In the lab, BiNbO4 (phase not stated) shows a band gap of 2.6 eV. According to r²SCAN, bismuth niobate (space group #4) has a calculated band-gap energy of 3.61 eV.
According to HSE, Co2Mn3SiO10(OH)2 (space group P2/m) has a calculated band-gap energy of 1.77 eV.
At the r²SCAN level, LaAg₅In₂ (space group #11) shows a calculated band-gap energy of 0.00 eV.
At the r²SCAN level, CsCaCl₃F₁₈ (space group #143) shows a calculated band-gap energy of 3.68 eV.
According to r²SCAN, Cr₂Pt₄Si (space group #139) has a calculated band-gap energy of 0.00 eV.
According to HSE, Mn₄HTe₂Br₃ (space group #156) has a calculated band-gap energy of 1.48 eV.
At the r²SCAN+rVV10 level, Si₂Bi₂Se (space group #143) shows a calculated band-gap energy of 0.00 eV.
At the HSE level, thiodithiazyl dichloride (space group #4) shows a calculated band-gap energy of 1.91 eV.
At the HSE level, BiScO₄ (space group #13) shows a calculated band-gap energy of 2.58 eV.
At the r²SCAN+rVV10 level, Be₇O₄N₂ (space group #194) shows a calculated band-gap energy of 5.24 eV.
At the HSE level, RaAcGe3 (space group I-42d) shows a calculated band-gap energy of 0.00 eV.
According to r²SCAN, LaSc₂Ge₃ (space group #62) has a calculated band-gap energy of 0.00 eV.
In the lab, Li3N (P6/mmm) shows a band gap of 2.2 eV (300 K). According to HSE, alpha-lithium nitride has a calculated band-gap energy of 2.00 eV.
According to HSE, Li₃Nb₃Mo₄B₂₀ (space group #10) has a calculated band-gap energy of 0.00 eV.
At the r²SCAN level, CaAgTe₂ (space group #5) shows a calculated band-gap energy of 0.45 eV.
According to HSE, ZnIn₂P₂Te (space group #31) has a calculated band-gap energy of 1.52 eV.
At the HSE level, NaCrP₂S₆ (space group #14) shows a calculated band-gap energy of 2.86 eV.
At the r²SCAN+U level, LaMnHfO5 (space group Pnma) shows a calculated band-gap energy of 1.08 eV.
As measured, CdS (phase not stated) has a band gap of 2.43 eV (298 K, direct, bulk value). According to r²SCAN, rock salt cadmium(II) sulfide has a calculated band-gap energy of 0.75 eV.
According to r²SCAN, MoAgSi2 (space group C2/m) has a calculated band-gap energy of 0.00 eV.
According to r²SCAN+rVV10, Mg₂CrBi (space group #99) has a calculated band-gap energy of 0.00 eV.
In experiments on In (I4/mmm), the band gap is 0 eV (a metal, no gap). According to r²SCAN, In (space group R-3m) has a calculated band-gap energy of 0.00 eV.
At the r²SCAN+rVV10 level, ZnRh₂SiS₆ (space group #8) shows a calculated band-gap energy of 0.99 eV.
Measurements on RbCl (NaCl structure, Fm-3m) find a band gap of 8.35 eV. According to HSE, CsCl-type rubidium chloride has a calculated band-gap energy of 6.50 eV.